r2SCAN+rVV10 predicts that the K-Na-Bi compound K4NaBi2 in #166 has a highest ²⁰⁹Bi NQR frequency of 188.57 MHz.